| Crystal | Space group | Case | Theory | Longitudinal elastic modulus (AMSET input) [GPa] |
|---|---|---|---|---|
| monoclinic AgMg₂InSe₄ | Cm, monoclinic | - | strained cells' stresses (r2SCAN+rVV10) | 66 |
| MgCdS2 | P-4m2 | - | strained cells' stresses (r2SCAN) | 85 |
| orthorhombic Na₂AuSb | Cmcm, orthorhombic | temperature: 600, bands: hse06, carriers: holes, doping: 19 | strained cells' stresses (r2SCAN) | 48 |
| tetragonal In₂MoO₆ | P4₂/mnm, tetragonal | - | strained cells' stresses (r2SCAN) | 288 |
| wurtz-stannite Cu₂MgSiS₄ | - | - | strained cells' stresses (r2SCAN) | 122 |
| Sr3SbBO3 | P63/mmc | - | strained cells' stresses (r2SCAN+rVV10) | 113 |
| orthorhombic MgZn₂S₃ | Cmc2₁, orthorhombic | - | strained cells' stresses (r2SCAN+rVV10) | 111 |
| tetragonal Ag₂BeGeSe₄ | I4̄, tetragonal | - | strained cells' stresses (r2SCAN) | 84 |
| rhombohedral ZnAlAsS | R3m, rhombohedral | - | strained cells' stresses (r2SCAN) | 128 |
| Ag2HgSiSe4 | I-42m | - | strained cells' stresses (r2SCAN) | 72 |
| orthorhombic BaLaCuS₃ | Pnma, orthorhombic | - | strained cells' stresses (r2SCAN) | 112 |
| rhombohedral MgHgTeSe | R3m, rhombohedral | - | strained cells' stresses (r2SCAN+rVV10) | 63 |
| Ga4SnSe7 | Pc | - | strained cells' stresses (r2SCAN+rVV10) | 56 |
| tetragonal CdIn₂GeN₄ | I4̄2m, tetragonal | - | strained cells' stresses (r2SCAN) | 234 |
| tetragonal AgIn₅Te₈ | P4̄2m, tetragonal | - | strained cells' stresses (r2SCAN+rVV10) | 49 |
| half-Heusler TiPtGe | F4̄3m, cubic | temperature: 900, carriers: holes, doping: 19 | r2SCAN | 257 |
| rhombohedral IrTe₆I₃ | R3̄c, rhombohedral | temperature: 600, bands: hse06, carriers: holes, doping: 19 | strained cells' stresses (r2SCAN+rVV10) | 33 |
| Sr2PbO4-type Cd₂SnO₄ | - | - | strained cells' stresses (r2SCAN) | 226 |
| tetragonal Cu₂InBS₄ | I4̄, tetragonal | - | strained cells' stresses (r2SCAN) | 144 |
| Cu2Ga2TeSe3 | C2 | - | strained cells' stresses (r2SCAN+rVV10) | 110 |
| rhombohedral ordered Sn₀.₅Ge₀.₅Te | R3m, rhombohedral | - | strained cells' stresses (r2SCAN+rVV10) | 68 |
| monoclinic ordered Mg₀.₂₅Zn₀.₇₅O | Cm, monoclinic | - | strained cells' stresses (r2SCAN) | 202 |
| tetragonal AgZn₂GaSe₄ | I4̄2m, tetragonal | - | strained cells' stresses (r2SCAN) | 94 |
| tetragonal CuBe₂GaSe₄ | I4̄2m, tetragonal | - | strained cells' stresses (r2SCAN) | 132 |
| tetragonal Cu₂MgSnTe₄ | I4̄2m, tetragonal | temperature: 600, carriers: holes, doping: 19 | strained cells' stresses (r2SCAN+rVV10) | 76 |
| InSb3Se6 | R3m | - | strained cells' stresses (r2SCAN+rVV10) | 59 |
| monoclinic AgGaSeS | Cc, monoclinic | - | strained cells' stresses (r2SCAN+rVV10) | 83 |
| tetragonal RbInTe₂ | I4/mcm, tetragonal | temperature: 900, carriers: electrons, doping: 19 | strained cells' stresses (r2SCAN+rVV10) | 38 |
| Mg3ZnSe4 | P-43m | - | strained cells' stresses (r2SCAN+rVV10) | 80 |
| Lu2TeS2 | Immm | - | strained cells' stresses (r2SCAN+rVV10) | 95 |
| orthorhombic Cd₂ZnS₃ | Cmc2₁, orthorhombic | temperature: 600, bands: hse06, carriers: electrons, doping: 19 | strained cells' stresses (r2SCAN+rVV10) | 96 |
| orthorhombic K₂Ni₃Se₄ | Fddd, orthorhombic | - | strained cells' stresses (r2SCAN+rVV10) | 49 |